Calculated properties

1. gold tin antimonide (Au₂SnSb) in R-3m: PBEsol electronic DOS in a window of about ±0.2 eV centered on the Fermi energy 0.415 states/eV per atom, mean magnitude of the group velocity on the Fermi surface 10.11 10⁵ m/s, orientationally averaged unscreened plasma frequency 8.583 eV, unscreened plasma energy in the basal plane 8.893 eV, intraband plasma frequency ω_p (E ∥ c) 7.928 eV, orientationally averaged ρλ figure of merit 8.251 10⁻¹⁶ Ω m²
2. SrTaO3 in Imma: HSE06 calculated band gap 0.00 eV
3. Rh3AuAl4 in P4/mmm: PET-OMat-S (machine-learned potential) formation enthalpy -0.88 eV/atom
4. SnMoS₃Te in P3m1: r2SCAN+D3(BJ) cell volume per atom 23.2 Å³ per atom